Formula, Case, Theory, Remark, "Solution energy relative to hexagonal La₂O₃, H₂O and monoclinic ZrO₂ [eV per La]"
unsupported 6-cation-layer ZrO₂ (101) slab cleaved from the tetragonal P42/nmc phase, "indexed on a 3.6 × 3.6 × 5.2 Å cell, with 2 H2O taken up on each face, doped with 1 La for Zr and 1 interstitial H per 45 Å² cell, dopants in the outermost cation layer", PBEsol on r²SCAN+rVV10 geometries, not checked against measurements; includes a lasting rearrangement of the host, -1.691